Simulation summary

Formula & Space group & System & Theory & Remark & Result \\
\hline
H-terminated Si$_{0.75}$Ge$_{0.25}$(001)-(2×1) apart from the reaction site, pseudomorphically strained to Si (−1.0%) & - & reaction SiHCl3(g) → SiHCl2* + Cl* (dissociative adsorption; SiHCl2 goes to the Ge atom and Cl to the Si atom) at the two atoms of one dimer (bare Si and bare Ge), 2.36 nm² supercell & r²SCAN+rVV10 & one random arrangement of the alloy & R(Si-Ge) in the transition-state geometry, new bond 2.99 Å; R(Cl-Si) in the transition-state geometry, new bond 2.37 Å; d(Si–Cl) at the TS (bond cleaved) 2.18 Å; lower bound on the TS imaginary frequency 88 cm-1 \\
indium arsenide InAs & P6$_{3}$mc & 1/3[$\bar{1}$2$\bar{1}$0](10$\bar{1}$0) slip, slip between atomic layers separated by 2.49 Å & PBEsol on r²SCAN geometries & not checked against measurements & γ$_{us}$ (normal relaxation only) 753 mJ/m² \\
amorphous InGaZnO$_{4}$ cooled from the melt at 3 K/ps & - & O vacancy (charge +1; the missing O was bonded to 1 In, 1 Ga and 2 Zn; nearest metals Zn at 1.9 Å, Ga at 2.0 Å, In at 2.5 Å, Zn at 2.9 Å and Ga at 3.7 Å) & r2SCAN & not checked against measurements; a learned potential made the glass; this form is never the stable one in HSE06 & square root of the second central moment of the full EPR spectrum due to In, Ga and H hyperfine interactions 122.2 mT; square root of the second central moment of the full EPR spectrum due to In, Ga and H hyperfine interactions without the nucleus contributing most 17.3 mT; spin participation number divided by the number of atoms in the cell (N ≈ 170) 0.031 \\
pristine copper (111) substrate & - & surface Cu atom (bonded to H and 9 Cu, and to Si of the adsorbate; level with the adsorbate-free surface's top heavy atom; one of 3 alike) beside intact adsorbed Si3H8, at a coverage of 1.14/nm² & PBEsol ΔSCF on r²SCAN+rVV10 geometries & its lab check passed, but had no case like this; partly dissociated, with a bond stretched by over 18% & Cu 2p3/2 core-level binding energy (CLBE, Fermi-level reference, aligned to one measured peak) 933.26 eV; Cu 2p3/2 binding energy shift relative to the substrate peak 0.44 eV \\
pyrite-type SiP$_{2}$ & Pa$\bar{3}$ & - & rev-vdW-DF2 & - & energy difference E(Pbam) − E(this phase) 0.018 eV atom⁻¹ \\
gaseous BaMe & - & name: methylbarium & ωB97X-D3(BJ) & - & d(Ba–C) 2.600 Å \\
SiO$_{2}$/Si(001) under 1.5% biaxial compressive strain & - & Si atom (bonded to 1 H at 1.70 Å and 4 Si at 2.32 to 2.46 Å; bonded to the added H; 7.9 Å into the Si from the interface) at interstitial H (charge -1; 9.0 Å into the Si from the interface) in a stack & HSE06 & one small model of the interface & ground-state IAO charge of Si 0.08 e \\
clean (0001) surface of cobalt & - & reaction Ru(EtCp)2 → C14H17Ru* + H* (by C-H scission; Ru(EtCp)2 = bis(ethylcyclopentadienyl)ruthenium) at a full inhibitor layer of acetic acid (bound by AcOH → C2H3O2* + ½ H2; 6.8 per nm²), surface cell area 1.47 nm² & r²SCAN+rVV10 & not checked against measurements; an unconfirmed saddle; the inhibitors move aside, over an unknown barrier & energy of the transition state with respect to the separated reactants 1.48 eV; activation barrier from the adsorbed state 1.98 eV; ΔE‡ shift of the TS level by the inhibitor (inhibited − uninhibited, best site on each) 2.10 eV \\